transition-state theory on r²SCAN+rVV10 predicts that the reaction O-H* + Ru(tmm)(CO)3 → O-Ru(CO)3(tmm·H)* (Ru(tmm)(CO)3 = tricarbonyl(trimethylenemethane)ruthenium) at a full inhibitor layer of 1,3-dimethylimidazol-2-ylidene (bound by IMe + H* → C5H9N2*; 0.7 per nm²) on methyl-functionalized amorphous SiO<sub>2</sub> (model of SiOCH) with 2.8 Si-CH<sub>3</sub>/nm² and 1.4 OH/nm² (1.45 nm² cell, gas at 10 Pa) (remark: not checked against measurements; from a constrained structure, not a true saddle; one patch of a glass that a learned potential made; the product can fall back, so it assumes a further step that takes 1 s; the slab may have a lower form; the true top may be higher; with estimated vibrations) has a log10 of the net rate per site in s⁻¹ at 150 °C, ignoring competing reactions of -9.0, a log10 of the net rate per site in s⁻¹ at 250 °C, ignoring competing reactions of -9.9 and a log10 of the net rate per site in s⁻¹ at 350 °C, ignoring competing reactions of -10.5.